Computed values

compound; space group; measured; method; result
BaGdThAs₃; P3m1; -; r2SCAN+rVV10; "elastic shear modulus 41 GPa; Young's modulus E 102 GPa"
AgFePt₂O₆; Cmmm; -; r2SCAN+U; "crystallographic density Dx 9.32 g/cm³; energy above the lowest-energy combination of other phases 109 meV/atom"
α-BiB₃O₆; C2; density 5.033 g/cm³ (α, single crystal); DFT (r2SCAN); "crystallographic density Dx 4.93 g/cm³; energy above the lowest-energy combination of other phases 12 meV/atom; cohesive energy Ec 6.09 eV/atom"
LiTl₉Mn₃F₂₄; Pmm2; -; r2SCAN+U; "site magnetic moment (max.) 4.14 μ_B; saturation magnetic polarisation Js 0.00 T; lowest energy among non-FM spin configurations, referenced to FM -21 meV per magnetic atom"
ordered Hf₀.₅Zr₀.₅Cl₃; P31m; -; r2SCAN+rVV10; net spin moment 0.00 μ_B/atom
Tb₂Ir₂CuAl; C2/m; -; DFT (r2SCAN); cell volume per atom 17.6 A^3/atom
CsMn₂AsS; I4mm; -; r2SCAN+rVV10; "site magnetic moment (max.) 3.92 μ_B; saturation magnetic polarisation Js 0.00 T; lowest energy among non-FM spin configurations, referenced to FM -471 meV per magnetic atom"
CuCo2FeS4; C2; -; r2SCANh; net spin moment 0.00 μ_B/atom